* Zn3SiSe (P3m1, No. 156), two-dimensional (2D) nanosheet, thickness of 2 layers: r²SCAN+D3(BJ) mean nearest-neighbour distance 2.435 Å, distance between the outermost atomic planes 10.93 Å, average spacing between adjacent layers 6.998 Å
* 4H-lead(II) iodide (P6_3mc, No. 186), two-dimensional (2D) nanosheet, thickness of 3 layers: r²SCAN+D3(BJ) mean nearest-neighbour distance 3.243 Å, distance between the outermost atomic planes 18.01 Å, average spacing between adjacent layers 7.125 Å
* rock salt lead(II) telluride, (110) face, 6.9-Å-thick slab: PBEsol mean nearest-neighbour distance 3.134 Å, slab thickness between the outermost nuclei 4.438 Å, closest atom–atom distance 3.091 Å
* intermetallic AuGa2 (Fm-3m, No. 225), (111) face, 10.5-Å-thick slab: PBEsol mean nearest-neighbour distance 2.628 Å, slab thickness between the outermost nuclei 8.710 Å, closest atom–atom distance 2.608 Å
* beryllium bismuth iodide Be2BiI (P3m1, No. 156), (11-20) face, 4.1-Å-thick slab: PBEsol (remark: doubtful: the cells may differ in a second way, such as a distortion that only some of them made, so their differences needn't come from the stated change) mean nearest-neighbour distance 2.400 Å, slab thickness between the outermost nuclei 3.236 Å, closest atom–atom distance 2.386 Å
* zinc-blende CdTe (F-43m), (110) surface, 7.0 Å film: PBE mean nearest-neighbour distance 2.808 Å, slab thickness between the outermost nuclei 5.028 Å, closest atom–atom distance 2.793 Å
* rock salt vanadium monocarbide, (001) face, 12.3-Å-thick slab: PBEsol mean nearest-neighbour distance 2.011 Å, slab thickness between the outermost nuclei 10.44 Å, closest atom–atom distance 1.922 Å
* intermetallic CoNiAl2 (P4/mmm, No. 123), (110) face, 6.1-Å-thick slab: PBE mean nearest-neighbour distance 2.446 Å, slab thickness between the outermost nuclei 4.264 Å, closest atom–atom distance 2.399 Å
* B2 TiRu, (110) face, 8.7-Å-thick slab: PBE mean nearest-neighbour distance 2.605 Å, slab thickness between the outermost nuclei 6.526 Å, closest atom–atom distance 2.544 Å
* kawazulite (Bi2Te2Se), two-dimensional (2D) nanosheet, thickness of 3 layers: r²SCAN+D3(BJ) mean nearest-neighbour distance 3.051 Å, distance between the outermost atomic planes 27.83 Å, average spacing between adjacent layers 10.30 Å
* intermetallic AuCu3Sn4 (P-3m1, No. 164), (10-10) face, 7.2-Å-thick slab: PBEsol mean nearest-neighbour distance 2.567 Å, slab thickness between the outermost nuclei 5.717 Å, closest atom–atom distance 2.465 Å
* ordered W0.6Mo0.4 (Fmmm, No. 69), (010) face, 4.5-Å-thick slab: PBE mean nearest-neighbour distance 2.586 Å, slab thickness between the outermost nuclei 2.161 Å, closest atom–atom distance 2.514 Å